DFT results

| Formula | Space group | System | Theory | Remark | Result |
|---|---|---|---|---|---|
| Hf3TaWSi3N(11-22) surface | P-31m, No. 162 | - | DFT (PBEsol) | - | electron work function 4.06 eV |
| Lu2Sc2O4(OH)2Se | R-3m | (0001) surface | HSE06, as a correction to r²SCAN+rVV10 | - | HSE06 ionization potential of the most stable surface 2.45 eV; HSE06 electron affinity -0.55 eV |
| HgScAlSiO6 | C2, No. 5 | - | r2SCAN meta-GGA | with spin-orbit coupling | signed distance to the hull of all other phases (positive above) 44 meV per atom |
| Zr3WRe5 | R-3, No. 148 | - | r2SCAN meta-GGA | - | elastic shear modulus 69 GPa; Young's modulus (Y) 190 GPa |